Computed values

Calculations on the reaction O-[C4H12NSi]* + Hf(MeCp)2Me(OMe) → O-Hf(MeCp)2(OMe)* + [C4H12NSi]Me (Hf(MeCp)2Me(OMe) = methoxo(methyl)bis(methylcyclopentadienyl)hafnium) at a full inhibitor layer of bis(dimethylamino)dimethylsilane (bound by SiMe2(NMe2)2 + H* → SiC4H12N* + C2H7N; 2.1 per nm²) on a-SiO<sub>2</sub> (4.1 OH/nm²) (1.45 nm² cell) with rev-vdW-DF2//r²SCAN+rVV10 (remark: not checked against measurements; a higher saddle may lie on the way; an unconfirmed saddle; one patch of a glass that a learned potential made; the slab has a lower form) yield an E<sub>TS</sub> − E(separated reactants) of 1.98 eV and an activation barrier from the adsorbed state of 2.86 eV.